When the (11-20) surface of AuSnBi (space group P3m1) (4.2 Å film) is calculated with DFT-HSE06, the work function is 4.45 eV.